Simulation summary

BaYZr3Os2SnS (P4/nmm), (001) surface by r²SCAN -> WF 1.3 eV
(10-13) trigonal Ta2Zr3C2N2 surface (P-3m1) by r²SCAN -> WF 3.1 eV